First-principles data

Within optB88-vdW, a P_S center (site 3 of 3) in Pt2S3 (space group C2/m) (1 in 18) is found to have an average DOS within approximately ±0.4 eV of the Fermi level of 0.234 states/eV per atom.

Within mBEEF, a V_Hf⁰ center in cubic Laves phase HfCr2 (24-atom cell) is found to have an average DOS within approximately ±0.4 eV of the Fermi level of 1.051 states/eV per atom.

La2ZnSi (space group P2_1/m) was studied in PBEsol, where its average DOS within approximately ±0.4 eV of the Fermi level equals 0.979 states/eV per atom.

Within optB88-vdW, Au substituting for Ni (next to 12 Ni) in Ru2Ni3Cu2 (space group R-3m) (16.7% Au) is found to have an average DOS within approximately ±0.4 eV of the Fermi level of 1.162 states/eV per atom, a spin polarization around the Fermi energy of -24.61 % and a highest spin moment of any atom of 0.624 μ_B.

An Al_Pt center in LaPtAs (space group P6_3/mmc) (1 in 8) was studied in r2SCAN, where its average DOS within approximately ±0.4 eV of the Fermi level equals 0.462 states/eV per atom.

Within HSE06+D3(BJ), P substituting for Te in PtTe (space group R-3m) (1 in 26) is found to have an average DOS within approximately ±0.4 eV of the Fermi level of 0.361 states/eV per atom.

Within HSE06, Sr7CaNi4 (space group P1) is found to have an average DOS within approximately ±0.4 eV of the Fermi level of 0.667 states/eV per atom.

Within HISS, a V_Zr⁰ center (8-fold site) in Zr5Sn3S (space group P6_3/mcm) (36-atom cell) is found to have an average DOS within approximately ±0.4 eV of the Fermi level of 0.427 states/eV per atom.

Within LAK, a Se_S center (4-fold site) in Rh3S8 (space group R-3) (1 in 24) is found to have an average DOS within approximately ±0.4 eV of the Fermi level of 0.336 states/eV per atom.

An Al_As center in CeNiAs (space group P-6m2) (1 in 8) was studied in r2SCAN (remark: doubtful: the cells may be in different spin or electronic states, so their differences needn't come from the stated change), where its average DOS within approximately ±0.4 eV of the Fermi level equals 0.908 states/eV per atom, its spin polarization around the Fermi energy equals 58.97 %, its total magnetic moment per cell equals 8.332 μ_B and its highest spin moment of any atom equals 0.864 μ_B.

Within TM, a V_Si⁰ center in TaNb2Si2 (space group P4/mbm) (30-atom cell) is found to have an average DOS within approximately ±0.4 eV of the Fermi level of 0.480 states/eV per atom.

N substituting for C in Ti2CO (space group I41/amd) (1 in 8) was studied in r2SCAN, where its average DOS within approximately ±0.4 eV of the Fermi level equals 0.378 states/eV per atom.

Within r2SCAN, a V_In⁰ center in Ru2InSn (space group P4/mmm) (32-atom cell) (remark: doubtful) is found to have an average DOS within approximately ±0.4 eV of the Fermi level of 0.801 states/eV per atom.

Within HSE06, Ru4FeAl3 (space group P4/mmm) is found to have an average DOS within approximately ±0.4 eV of the Fermi level of 0.456 states/eV per atom and a highest spin moment of any atom of 3.293 μ_B.

Within HSE06, a neutral Sn-on-Si antisite (site 2 of 4) in Si2GeSn (space group Pmm2) (32-atom cell) is found to have an average DOS within approximately ±0.4 eV of the Fermi level of 0.052 states/eV per atom.

Within PBEsol, ordered Sr0.75Ca0.25Al2 (space group P3m1) is found to have an average DOS within approximately ±0.4 eV of the Fermi level of 0.492 states/eV per atom.